Calculated properties

According to MEAM (force field), Fe7Co (#225) has an enthalpy of mixing ΔH_mix with respect to pure Fm-3m iron and Fm-3m cobalt of -50.14 meV per atom and a Poisson's ratio (Hill) of 0.371.